According to r2SCAN on HSE06 geometries, O on N's site next to a vacancy of Ga in wurtzite GaN (P63mc) (charge -1, spin 1/2, about C1 symmetry, nucleus: Ga with 4 N at 1.92 to 1.95 Å, 1.92 Å from the atom with the most spin) has a quadrupole coupling eQVzz/h of ⁶⁹Ga of 10.6 MHz and a net spin on the atom (in its Voronoi cell) of -0.006 electrons.